Calculated properties

We ran r2SCAN on rhombohedral SbAlF<sub>6</sub> (space group R-3, no. 148) (remark: doubtful) and found that its hole eff. mass (directional harmonic avg.) is 3.764 mₑ.